DFT results

an adatom of Li on free-standing monolayer 2H-MoSe2
functional: DFT-HSE06
remark: such sites, shapes and spins missed their lab check
out-of-plane height of Li above the monolayer's outer atomic plane in the 0 charge state: 1.50 Å
Bader partial charge on the Li atom, cell charge 0: 0.89 e
total magnetic moment (spin only) in charge state -1: 2 μ_B
d<sub>min</sub>(Li–Se) in charge state -1: 2.42 Å
out-of-plane height of Li above the monolayer's outer atomic plane in the -1 charge state: 1.43 Å
Bader partial charge on the Li atom, cell charge -1: 0.88 e